Computed values

r2SCAN + a Boltzmann size-effect model predicts that Al4Ca (I4/mmm) (averaged over orientations, single crystal with fully diffuse surfaces) (remark: not checked against measurements; its bulk resistivity comes from a calculation that missed its lab check) has a square-wire resistivity at 295 K (5 nm wide) of 76.5 μΩ cm, a square-wire resistivity at 295 K (10 nm wide) of 52.0 μΩ cm, a square-wire resistivity at 295 K (20 nm wide) of 39.6 μΩ cm and a square-wire resistivity at 295 K (50 nm wide) of 32.4 μΩ cm. PBEsol + a Boltzmann size-effect model predicts that α-titanium (P6₃/mmc) ((112̄0) surface orientation, [0001] transport direction, no grain boundaries, purely diffuse surface scattering) (remark: not checked against measurements; the lattice has imaginary phonons at 295 K in one or more functionals) has a square-wire resistivity at 295 K (5 nm wide) of 70.6 μΩ cm, a square-wire resistivity at 295 K (10 nm wide) of 58.5 μΩ cm and a square-wire resistivity at 295 K (20 nm wide) of 52.7 μΩ cm. r2SCAN + a Boltzmann size-effect model gives B2 MgAu ((111) surface orientation, [101̄] transport direction, no grain boundaries, purely diffuse surface scattering) (remark: not checked against measurements; its bulk resistivity comes from a calculation that missed its lab check) a square-wire resistivity at 295 K (5 nm wide) of 26.0 μΩ cm, a square-wire resistivity at 295 K (10 nm wide) of 15.5 μΩ cm and a square-wire resistivity at 295 K (20 nm wide) of 10.4 μΩ cm. r2SCAN + a Boltzmann size-effect model predicts that tetragonal HfCo₂Si₂ (I4/mmm) ((110) surface orientation, [11̄0] transport direction, no grain boundaries, purely diffuse surface scattering) (remark: not checked against measurements; its bulk resistivity comes from a calculation that missed its lab check) has a square-wire resistivity at 295 K (5 nm wide) of 52.6 μΩ cm, a square-wire resistivity at 295 K (10 nm wide) of 35.5 μΩ cm and a square-wire resistivity at 295 K (20 nm wide) of 26.5 μΩ cm. r2SCAN + a Boltzmann size-effect model predicts that hexagonal SrNi₃Ge₂ (P6₃/mmc) (monocrystalline with (0001) top facet, current flow in the plane of that facet and normal to [112̄0], zero surface specularity) (remark: not checked against measurements; its bulk resistivity comes from a calculation that missed its lab check) has a square-wire resistivity at 295 K (5 nm wide) of 18.8 μΩ cm, a square-wire resistivity at 295 K (10 nm wide) of 13.7 μΩ cm and a square-wire resistivity at 295 K (20 nm wide) of 11.1 μΩ cm. r2SCAN + a Boltzmann size-effect model gives Heusler Cu2ZrAl (Fm-3m) ((001) top surface, current in that plane and perpendicular to [110], single crystal with fully diffuse surfaces) (remark: not checked against measurements; its bulk resistivity comes from a calculation that missed its lab check) a square-wire resistivity at 295 K (5 nm wide) of 43.2 μΩ cm, a square-wire resistivity at 295 K (10 nm wide) of 29.2 μΩ cm and a square-wire resistivity at 295 K (20 nm wide) of 22.5 μΩ cm. PBEsol + a Boltzmann size-effect model predicts that hexagonal rhodium monoboride (P6₃/mmc) (no grain boundaries, completely diffuse surface scattering, orientation average) (remark: not checked against measurements; its bulk resistivity comes from a calculation that missed its lab check) has a square-wire resistivity at 295 K (5 nm wide) of 45.0 μΩ cm, a square-wire resistivity at 295 K (10 nm wide) of 26.4 μΩ cm, a square-wire resistivity at 295 K (20 nm wide) of 16.9 μΩ cm and a square-wire resistivity at 295 K (50 nm wide) of 11.1 μΩ cm. r2SCAN + spin-orbit coupling + a Boltzmann size-effect model predicts that Nb2AlC MAX phase (P63/mmc) (averaged over orientations, single crystal with fully diffuse surfaces) (remark: not checked against measurements; its bulk resistivity comes from a calculation that missed its lab check) has a square-wire resistivity at 295 K (5 nm wide) of 76.9 μΩ cm, a square-wire resistivity at 295 K (10 nm wide) of 52.5 μΩ cm, a square-wire resistivity at 295 K (20 nm wide) of 40.3 μΩ cm and a square-wire resistivity at 295 K (50 nm wide) of 33.2 μΩ cm. r2SCAN + a Boltzmann size-effect model gives hexagonal NbRh₃ (P6₃/mmc) ((101̄1) surface orientation, [1̄21̄0] transport direction, no grain boundaries, purely diffuse surface scattering) (remark: not checked against measurements; its bulk resistivity comes from a calculation that missed its lab check) a square-wire resistivity at 295 K (5 nm wide) of 29.8 μΩ cm, a square-wire resistivity at 295 K (10 nm wide) of 20.6 μΩ cm and a square-wire resistivity at 295 K (20 nm wide) of 15.9 μΩ cm. PBEsol + a Boltzmann size-effect model gives B2 ScAg (Pm3̄m) (no grain boundaries, completely diffuse surface scattering, orientation average) (remark: not checked against measurements; its bulk resistivity comes from a calculation that missed its lab check) a square-wire resistivity at 295 K (5 nm wide) of 41.4 μΩ cm, a square-wire resistivity at 295 K (10 nm wide) of 30.7 μΩ cm, a square-wire resistivity at 295 K (20 nm wide) of 25.6 μΩ cm and a square-wire resistivity at 295 K (50 nm wide) of 22.8 μΩ cm. PBEsol + a Boltzmann size-effect model gives LuPd2Si2 (I4/mmm) (averaged over orientations, single crystal with fully diffuse surfaces) (remark: not checked against measurements; its bulk resistivity comes from a calculation that missed its lab check) a square-wire resistivity at 295 K (5 nm wide) of 42.9 μΩ cm, a square-wire resistivity at 295 K (10 nm wide) of 30.6 μΩ cm, a square-wire resistivity at 295 K (20 nm wide) of 24.3 μΩ cm and a square-wire resistivity at 295 K (50 nm wide) of 20.7 μΩ cm. r2SCAN + a Boltzmann size-effect model gives C49 zirconium disilicide (monocrystalline with (010) top facet, current flow in the plane of that facet and normal to [001], zero surface specularity) (remark: not checked against measurements; its bulk resistivity comes from a calculation that missed its lab check) a square-wire resistivity at 295 K (5 nm wide) of 57.3 μΩ cm, a square-wire resistivity at 295 K (10 nm wide) of 35.9 μΩ cm and a square-wire resistivity at 295 K (20 nm wide) of 24.8 μΩ cm. r2SCAN + a Boltzmann size-effect model predicts that hexagonal PdBi (P6₃/mmc) (monocrystalline with (0001) top facet, current flow in the plane of that facet and normal to [112̄0], zero surface specularity) (remark: not checked against measurements; its bulk resistivity comes from a calculation that missed its lab check) has a square-wire resistivity at 295 K (5 nm wide) of 31.8 μΩ cm, a square-wire resistivity at 295 K (10 nm wide) of 21.1 μΩ cm and a square-wire resistivity at 295 K (20 nm wide) of 15.6 μΩ cm. r2SCAN + a Boltzmann size-effect model predicts that hexagonal Ru₂B₃ (P6₃/mmc) (monocrystalline with (0001) top facet, current flow in the plane of that facet and normal to [112̄0], zero surface specularity) (remark: not checked against measurements; its bulk resistivity comes from a calculation that missed its lab check) has a square-wire resistivity at 295 K (5 nm wide) of 28.9 μΩ cm, a square-wire resistivity at 295 K (10 nm wide) of 16.4 μΩ cm and a square-wire resistivity at 295 K (20 nm wide) of 10.1 μΩ cm. r2SCAN + a Boltzmann size-effect model predicts that hexagonal YNi₄B (P6/mmm) ((0001) surface orientation, [112̄0] transport direction, no grain boundaries, purely diffuse surface scattering) (remark: not checked against measurements; its bulk resistivity comes from a calculation that missed its lab check) has a square-wire resistivity at 295 K (5 nm wide) of 67.8 μΩ cm, a square-wire resistivity at 295 K (10 nm wide) of 48.6 μΩ cm and a square-wire resistivity at 295 K (20 nm wide) of 38.5 μΩ cm. r2SCAN + a Boltzmann size-effect model predicts that tetragonal LaOs₂Si₂ (I4/mmm) ((100) surface orientation, [010] transport direction, no grain boundaries, purely diffuse surface scattering) (remark: not checked against measurements; its bulk resistivity comes from a calculation that missed its lab check) has a square-wire resistivity at 295 K (5 nm wide) of 79.5 μΩ cm, a square-wire resistivity at 295 K (10 nm wide) of 52.6 μΩ cm and a square-wire resistivity at 295 K (20 nm wide) of 38.9 μΩ cm. r2SCAN + a Boltzmann size-effect model predicts that hexagonal WRh₃ (P6₃/mmc) ((112̄0) surface orientation, [0001] transport direction, no grain boundaries, purely diffuse surface scattering) (remark: not checked against measurements; its bulk resistivity comes from a calculation that missed its lab check) has a square-wire resistivity at 295 K (5 nm wide) of 27.3 μΩ cm, a square-wire resistivity at 295 K (10 nm wide) of 23.6 μΩ cm and a square-wire resistivity at 295 K (20 nm wide) of 21.4 μΩ cm. r2SCAN + a Boltzmann size-effect model predicts that rock-salt SnAs (Fm-3m) ((111) top surface, current along [10-1], single crystal with fully diffuse surfaces) (remark: not checked against measurements; its bulk resistivity comes from a calculation that missed its lab check; the phonons aren't converged) has a square-wire resistivity at 295 K (5 nm wide) of 30.8 μΩ cm, a square-wire resistivity at 295 K (10 nm wide) of 19.9 μΩ cm and a square-wire resistivity at 295 K (20 nm wide) of 14.4 μΩ cm. r2SCAN + a Boltzmann size-effect model predicts that tetragonal CaNi₂P₂ (I4/mmm) (monocrystalline with (101) top facet, current flow in the plane of that facet and normal to [010], zero surface specularity) (remark: not checked against measurements; its bulk resistivity comes from a calculation that missed its lab check) has a square-wire resistivity at 295 K (5 nm wide) of 27.7 μΩ cm, a square-wire resistivity at 295 K (10 nm wide) of 19.2 μΩ cm and a square-wire resistivity at 295 K (20 nm wide) of 14.8 μΩ cm. r2SCAN + a Boltzmann size-effect model gives cubic Li₂PdGa (F4̄3m) (monocrystalline with (110) top facet, current flow in the plane of that facet and normal to [11̄0], zero surface specularity) (remark: not checked against measurements; its bulk resistivity comes from a calculation that missed its lab check) a square-wire resistivity at 295 K (5 nm wide) of 27.3 μΩ cm, a square-wire resistivity at 295 K (10 nm wide) of 17.7 μΩ cm and a square-wire resistivity at 295 K (20 nm wide) of 12.9 μΩ cm. r2SCAN + a Boltzmann size-effect model gives tetragonal tungsten disilicide ((110) surface orientation, [11̄1] transport direction, no grain boundaries, purely diffuse surface scattering) (remark: not checked against measurements; its bulk resistivity comes from a calculation that missed its lab check) a square-wire resistivity at 295 K (5 nm wide) of 113 μΩ cm, a square-wire resistivity at 295 K (10 nm wide) of 61.0 μΩ cm and a square-wire resistivity at 295 K (20 nm wide) of 34.8 μΩ cm. r2SCAN + a Boltzmann size-effect model gives tetragonal YRu₂Si₂ (I4/mmm) ((101) surface orientation, [010] transport direction, no grain boundaries, purely diffuse surface scattering) (remark: not checked against measurements; its bulk resistivity comes from a calculation that missed its lab check) a square-wire resistivity at 295 K (5 nm wide) of 58.9 μΩ cm, a square-wire resistivity at 295 K (10 nm wide) of 38.0 μΩ cm and a square-wire resistivity at 295 K (20 nm wide) of 27.6 μΩ cm. r2SCAN + a Boltzmann size-effect model predicts that cubic Li₂AgIn (F4̄3m) (no grain boundaries, completely diffuse surface scattering, orientation average) (remark: not checked against measurements; its bulk resistivity comes from a calculation that missed its lab check) has a square-wire resistivity at 295 K (5 nm wide) of 26.7 μΩ cm, a square-wire resistivity at 295 K (10 nm wide) of 17.2 μΩ cm, a square-wire resistivity at 295 K (20 nm wide) of 12.4 μΩ cm and a square-wire resistivity at 295 K (50 nm wide) of 9.54 μΩ cm. PBEsol + a Boltzmann size-effect model gives Li2PtGa (F-43m) (averaged over orientations, single crystal with fully diffuse surfaces) (remark: not checked against measurements; its bulk resistivity comes from a calculation that missed its lab check) a square-wire resistivity at 295 K (5 nm wide) of 24.8 μΩ cm, a square-wire resistivity at 295 K (10 nm wide) of 16.4 μΩ cm, a square-wire resistivity at 295 K (20 nm wide) of 12.2 μΩ cm and a square-wire resistivity at 295 K (50 nm wide) of 9.72 μΩ cm.